DFT results

tetragonal Rb4Ca3H10 (No. 139) | r2SCAN meta-GGA | root-mean-square displacement of rubidium along the c axis at 298 K 0.147 Å | rms displacement of Rb perpendicular to c at 298 K 0.157 Å | root-mean-square displacement of calcium along the c axis at 298 K 0.112 Å | rms displacement of Ca perpendicular to c at 298 K 0.106 Å | root-mean-square displacement of hydrogen along the c axis at 298 K 0.207 Å | rms displacement of H perpendicular to c at 298 K 0.211 Å
orthorhombic Na2Mg2FeH8 (No. 55) | r2SCAN meta-GGA | strongest infrared line wavenumber 1417 1/cm | intensity of the strongest IR band 2125 km/mol | sum of IR intensities 11415 km/mol | highest LO frequency of the IR-active modes 1790 1/cm
tetragonal LaNiSi (No. 109) | r2SCAN meta-GGA | phonon cutoff energy 38 meV
rhombohedral cadmium bromide (No. 166) | r²SCAN+rVV10 and r²SCAN | Fröhlich polaron constant α of conduction electrons 1.65 | binding energy of the electron polaron 34 meV | electron polaron mass 0.38 m0 | average LO phonon energy 20 meV
triclinic Sr4ZrN4 (No. 2), hole-type charge carriers | r²SCAN with spin–orbit coupling (remark: The undoped crystal's own electrons and holes change the coefficient by 10 μV/K or more up to 10¹⁸ per cm³ at 900 K, and the second set's often at heavier doping and lower temperature too. Those values hang on the gap, and on giving electrons and holes the same relaxation time. r2SCAN usually makes a gap too narrow. HSE06 gives these bands a gap of 1.76 eV) | thermopower at 300 K for a doping level of 1e+18 cm⁻³ 630 μV/K | thermopower at 300 K for a doping level of 1e+19 cm⁻³ 432 μV/K | thermopower at 300 K for a doping level of 1e+20 cm⁻³ 241 μV/K | thermopower at 300 K for a doping level of 1e+21 cm⁻³ 81 μV/K
CaScGaS4 (Imma) | r2SCAN meta-GGA | vibrational Helmholtz energy A_vib at 50 K 40 meV/atom | vibrational Helmholtz energy A_vib at 100 K 38 meV/atom | vibrational Helmholtz energy A_vib at 200 K 24 meV/atom | vibrational Helmholtz energy A_vib at 298 K 0.0 meV/atom | vibrational Helmholtz energy A_vib at 600 K -115 meV/atom | vibrational Helmholtz energy A_vib at 1000 K -325 meV/atom
Y2NiRuO6 (P21/c) | r²SCAN+U | one-dimensional r.m.s. amplitude of vibration of yttrium atoms at 0 K 0.036 Å | one-dimensional r.m.s. amplitude of vibration of nickel atoms at 0 K 0.038 Å | one-dimensional r.m.s. amplitude of vibration of ruthenium atoms at 0 K 0.030 Å | one-dimensional r.m.s. amplitude of vibration of oxygen atoms at 0 K 0.055 Å
tetragonal NaAgO (No. 139) | r2SCAN meta-GGA | distance to the convex hull 0.0 meV/atom | E_coh 3.17 eV atom⁻¹ | mass per unit volume 4.77 g/cm^3
orthorhombic alumina (No. 61), temperature: 600 K | r2SCAN meta-GGA | frequency ω at which the normalized cumulative κL of 100 nm grains reaches 50% 169 1/cm | frequency ω at which the normalized cumulative κL of 100 nm grains reaches 90% 440 1/cm
monoclinic KVOF4 (No. 14) | r2SCAN meta-GGA | ε∞ 2.35 | vibrational part of the static dielectric constant 4.63 | optical index n 1.53 | double refraction 0.029 | reflectance in the transparent region below the gap 0.044 | αel 7.46 Å³ per formula unit
rhombohedral Ti2CN (No. 166) | r2SCAN meta-GGA | plasma frequency ωp 6.3 eV | vF,rms 0.68 ×10⁶ m/s | electronic density of states N(EF) for both spin directions 0.33 per eV per atom | electron–phonon coupling constant λ 0.46 | transport EPC parameter 0.60 | phonon energy at which the cumulative transport electron-phonon coupling reaches half its total 41 meV
Ba3MnTi2O9 (P63mc) | r²SCAN+U | root-mean-square displacement of oxygen along the c axis at 298 K 0.077 Å | rms displacement of O perpendicular to c at 298 K 0.078 Å
triclinic ZnAl2Se3S (No. 1), temperature: 600 K | r2SCAN meta-GGA | 50% quantile of the κL-weighted phonon frequency distribution 45 1/cm | 90% quantile of the κL-weighted phonon frequency distribution 74 1/cm
hexagonal SrGaAsO (No. 186) | r2SCAN meta-GGA | phonon cutoff frequency 645 1/cm | DOS-weighted average phonon frequency ωav 218 1/cm | Debye temperature from the mean phonon frequency 417 K | largest gap in the vibrational density of states (VDOS) 164 1/cm | zero-point vibrational energy (ZPVE) 40.5 meV/atom | specific heat capacity at constant volume cV (T = 298 K) 0.359 kJ/(kg K)
rhombohedral Bi2ZnCoO6 (No. 146) | r²SCAN+U (remark: without LO-TO splitting) | maximum zone-center phonon frequency (no LO-TO splitting) 600 1/cm
orthorhombic DyZn2 (No. 74) | r2SCAN meta-GGA | electrical resistivity along the a axis at 300 K 26 uOhm cm | 300 K resistivity in the b direction 39 uOhm cm | c-axis resistivity at 300 K 38 uOhm cm